First-principles data

Sc3Mo4 (space group I4/mmm), (001) face | r2SCAN | surface formation energy 0.83 J/m2
CuCdAlTe3 (space group C2221), (011) face | r2SCAN | surface formation energy 0.35 J/m2
bcc cobalt metal, (110) face | r2SCAN | surface formation energy 2.49 J/m2; vs experimental value: Co (phase not stated): mean surface energy = 2.282 J/m² (high temperature, printed temperature unit doubtful)
Ti3O4 (space group I4/mmm), (100) surface | r2SCAN | surface formation energy 1.08 J/m2
BaCdBi2 (space group I4/mmm), (101) face | r2SCAN+rVV10 | surface formation energy 0.62 J/m2
TaW8 (space group I4/mmm), (101) face | r2SCAN+rVV10 | surface formation energy 4.41 J/m2
TmMg3Au2 (space group P-62m), (11-20) face | r2SCAN | surface formation energy 1.05 J/m2
YPtAs (space group P63/mmc), (0001) face | r2SCAN+rVV10 | surface formation energy 1.66 J/m2
ThAgSn2 (space group I4/mmm), (105) face | r2SCAN | surface formation energy 0.98 J/m2
CaAs2 (space group I4122), (100) surface | r2SCAN (remark: may be polar) | surface formation energy 0.55 J/m2
Y6CdTl5 (space group Cmmm), (112) surface | r2SCAN | surface formation energy 0.94 J/m2
Cu3ScSe3 (space group R-3), (0001) face | r2SCAN | surface formation energy 0.31 J/m2